First-principles data

Task: estimate the DFT (PBEsol) result for a V_Ni⁰ center in tetragonal intermetallic YHfNi [P4/nmm] (24-atom host supercell, chemical potentials taken from the elemental phases).
Answer: defect formation enthalpy ΔHf 2.2 eV

Task: estimate the DFT (r2SCAN) result for a V_Pd⁰ center (site 2 of 4) in tetragonal intermetallic Ta₂CrPd₉ [P4/mmm] (24-atom host supercell, chemical potentials taken from the elemental phases).
Answer: defect formation enthalpy ΔHf 2.4 eV

Q: What does PBEsol+D3(BJ) give for an Ag_Mg⁰ center in tetragonal MgAg₂SiS₄ [I4̄2m] (32-atom host supercell, chemical potentials taken from the elemental phases) (remark: doubtful: it includes the strain energy of another functional's geometry)?
A: The defect formation enthalpy ΔHf is 3.1 eV.

Task: estimate the PET-OMAD-S (machine-learned potential) result for a V_Ag⁰ center in orthorhombic intermetallic PtAu₄Ag [Cmc2₁] (36-atom host supercell, chemical potentials taken from the elemental phases).
Answer: defect formation enthalpy ΔHf 0.9 eV

Task: estimate the r²SCAN+SOC result for a neutral Hf vacancy (site 2 of 3) in Hf5In3 [Cmmm] (32-atom cell, In-rich) (remark: doubtful: it includes the strain energy of another functional's geometry).
Answer: defect formation enthalpy ΔHf 1.6 eV

Task: estimate the hybrid DFT (HSE06) result for a neutral O vacancy (next to 3 Al and 1 Cu) in CuInAl4O8 [F-43m] (28-atom cell, from the pure elements) (remark: doubtful: it includes the strain energy of another functional's geometry).
Answer: defect formation enthalpy ΔHf 5.2 eV

Task: estimate the MS2 result for a V_O⁰ center in trigonal strontium osmium oxide Sr₂OsO₆ [P3̄] (27-atom host supercell, chemical potentials taken from the elemental phases) (remark: doubtful: it includes the strain energy of another functional's geometry).
Answer: defect formation enthalpy ΔHf 1.3 eV

Task: estimate the optB86b-vdW result for a V_Sb⁰ center (8-fold site) in tetragonal potassium magnesium antimonide KMg₄Sb₃ [P4/mmm] (32-atom host supercell, chemical potentials taken from the elemental phases) (remark: doubtful: it includes the strain energy of another functional's geometry).
Answer: defect formation enthalpy ΔHf 2.9 eV

Task: estimate the r²SCAN+D3(BJ)-ATM result for a Baᵢ⁰ center in hexagonal BaCdOPo [P6₃mc] (32-atom host supercell, chemical potentials taken from the elemental phases) (remark: doubtful: it includes the strain energy of another functional's geometry).
Answer: defect formation enthalpy ΔHf 1.9 eV

Task: estimate the SevenNet-l3i5 (machine-learned potential) result for a Sr_Ru⁰ center in monoclinic strontium gadolinium ruthenium oxide Sr₂GdRuO₆ [P2₁/c] (40-atom host supercell, chemical potentials taken from the elemental phases) (remark: not the ground state).
Answer: defect formation enthalpy ΔHf 1.3 eV

Q: What does r²SCAN+SOC give for a V_Zn⁰ center (14-fold site) in tetragonal intermetallic BaLa₂Zn₃ [P4/mmm] (24-atom host supercell, chemical potentials taken from the elemental phases) (remark: doubtful: it includes the strain energy of another functional's geometry)?
A: The defect formation enthalpy ΔHf is 1.2 eV.

Task: estimate the DFT (PBEsol) result for a V_Si⁰ center in Fe-langasite Ba₃Fe₃Si₂TaO₁₄ (46-atom host supercell, chemical potentials taken from the elemental phases) (remark: not the ground state).
Answer: defect formation enthalpy ΔHf 10.0 eV

Task: estimate the PET-OMat-S (machine-learned potential) result for a V_As⁰ center (8-fold site) in orthorhombic scandium arsenide Sc₃As₂ [Pnma] (40-atom supercell, As-rich conditions).
Answer: defect formation enthalpy ΔHf 3.9 eV

Task: estimate the PET-MAD-S 1.6 (machine-learned potential) result for a V_Nb⁰ center (site 3 of 5) in monoclinic intermetallic HfNb₁₁ [C2/m] (36-atom supercell, Nb-rich conditions).
Answer: defect formation enthalpy ΔHf 2.7 eV

Q: What does hybrid DFT (HSE06) give for a V_Pt⁰ center in orthorhombic ordered PtGe₀.₅Sn₀.₅ [Pmmn] (32-atom host supercell, chemical potentials taken from the elemental phases) (remark: doubtful: it includes the strain energy of another functional's geometry)?
A: The defect formation enthalpy ΔHf is 1.6 eV.

Q: What does DFT (r2SCAN) give for a V_Ir⁰ center (8-fold site) in tetragonal intermetallic Sc₄Ir₃Ag [P4/mmm] (32-atom host supercell, chemical potentials taken from the elemental phases)?
A: The defect formation enthalpy ΔHf is 2.5 eV.

Task: estimate the DFT (PBEsol) result for a V_Y⁰ center (site 1 of 2) in monoclinic yttrium scandium nitride YScN₂ [C2/m] (32-atom host supercell, chemical potentials taken from the elemental phases).
Answer: defect formation enthalpy ΔHf 8.9 eV

Q: What does DFT (PBEsol) give for a neutral Al-on-P antisite in NaAlPO4F [C2/c] (48-atom cell, from the pure elements)?
A: The defect formation enthalpy ΔHf is 4.7 eV.

Task: estimate the BEEF-vdW result for a V_Ni⁰ center (next to 1 Co, 7 Cu and 4 Ni) in monoclinic intermetallic CoNi₂Cu₅ [Pm] (32-atom host supercell, chemical potentials taken from the elemental phases) (remark: doubtful: it includes the strain energy of another functional's geometry).
Answer: defect formation enthalpy ΔHf 1.1 eV

Q: What does r²SCAN+D3(BJ) give for a Zn_Si⁰ center in tetragonal Ag₂ZnSiTe₄ [I4̄2m] (32-atom host supercell, chemical potentials taken from the elemental phases)?
A: The defect formation enthalpy ΔHf is -0.4 eV.

Task: estimate the DFT (PBEsol) result for a neutral N-on-Ga antisite (site 2 of 3) in InGa5Al2N8 [C222] (32-atom cell, from the pure elements).
Answer: defect formation enthalpy ΔHf 6.7 eV

Task: estimate the DFT (r2SCAN) result for a V_Sc⁰ center (site 2 of 2) in tetragonal Sc₈GeAs₅ [I4̄] (28-atom host supercell, chemical potentials taken from the elemental phases).
Answer: defect formation enthalpy ΔHf 1.4 eV

Task: estimate the DFT (PBEsol) result for an Au_Nb⁰ center in tetragonal intermetallic Nb₂Pt₉Au [P4/mmm] (24-atom host supercell, chemical potentials taken from the elemental phases).
Answer: defect formation enthalpy ΔHf 3.2 eV

Q: What does DFT (PBEsol) give for a V_Ta⁰ center in orthorhombic tantalum cobalt silicide TaCoSi [Pnma] (24-atom host supercell, chemical potentials taken from the elemental phases)?
A: The defect formation enthalpy ΔHf is 3.7 eV.

Q: What does AM05 give for a V_F⁰ center in trigonal barium manganese zinc fluoride BaMnZnF₆ [P312] (27-atom host supercell, chemical potentials taken from the elemental phases)?
A: The defect formation enthalpy ΔHf is 5.3 eV.

Q: What does r²SCAN+D3(BJ) give for a neutral Se-on-Te antisite in Sn2Se3Te [Pm] (24-atom cell, from the pure elements)?
A: The defect formation enthalpy ΔHf is -0.6 eV.

Q: What does MS-B86bl give for a V_Si⁰ center in monoclinic Sc₄SiTe₃ [P2/c] (32-atom host supercell, chemical potentials taken from the elemental phases) (remark: doubtful: it includes the strain energy of another functional's geometry)?
A: The defect formation enthalpy ΔHf is 3.0 eV.

Q: What does DFT (PBEsol) give for a Bᵢ⁰ center in tetragonal lanthanum yttrium indium oxide LaY₂InO [P4/mmm] (30-atom host supercell, chemical potentials taken from the elemental phases)?
A: The defect formation enthalpy ΔHf is 0.8 eV.

Q: What does SevenNet-l3i5 (machine-learned potential) give for a V_Na⁰ center in trigonal sodium fluorotitanate [P3̄1m] (27-atom host supercell, chemical potentials taken from the elemental phases)?
A: The defect formation enthalpy ΔHf is 5.4 eV.

Task: estimate the SOGGA result for a V_Ru⁰ center in orthorhombic intermetallic Ru₂PtAl₃ [Cmmm] (24-atom host supercell, chemical potentials taken from the elemental phases) (remark: doubtful: it includes the strain energy of another functional's geometry).
Answer: defect formation enthalpy ΔHf 2.2 eV

Task: estimate the DFT (r2SCAN) result for a V_Y⁰ center in rhombohedral YZrPSe [R3m] (28-atom host supercell, chemical potentials taken from the elemental phases).
Answer: defect formation enthalpy ΔHf 3.0 eV

Task: estimate the DFT (r2SCAN) result for a neutral H interstitial in YAg6Al4 [P-6m2] (33-atom cell, from the pure elements).
Answer: defect formation enthalpy ΔHf 0.5 eV